Sn2GeSi5 (space group Cmm2, #35), neutral germanium on the tin site (Ge_Sn), 32-atom supercell, elemental reference states
functional: SCAN
remark: doubtful: it includes the strain energy of another functional's geometry
energy of formation: -0.34 eV

HfTiO4 (1 0 0) surface (space group I-4m2, #119), 5.9 Å thick layer
functional: PBE
E_vac − E_VBM: 6.63 eV

Al2AsP (space group P21/m, #11)
functional: PET-OMAD-S (machine-learned potential)
cell volume per atom: 22.4 Å^3/atom

Pt4S3Se5 (space group P3m1, #156), iodine substitutional on sulfur (I_S) (site 1 of 3), 1 of 9 replaced
functional: rev-vdW-DF2
density of states within about 0.4 eV of the Fermi energy: 0.314 states/eV per atom

Ba3HfTi2O9 (space group P-3m1)
functional: SevenNet-l3i5 (machine-learned potential)
formation enthalpy: -3.18 eV per atom

Au4Br3Cl (space group Imm2, #44)
functional: PBE+D3(BJ)
CBM effective mass: 0.19 m0

Sc2InGaO6 (space group R3, #146)
functional: r2SCAN
mixing energy relative to ScInO3 and ScGaO3 in the R32 structure: -1.956 meV per atom

Y2AlN3 (space group R3, #146), neutral aluminum vacancy (V_Al) (site 2 of 2), 24-atom supercell, elemental reference states
functional: PBE
remark: doubtful: it includes the strain energy of another functional's geometry
energy of formation: 7.43 eV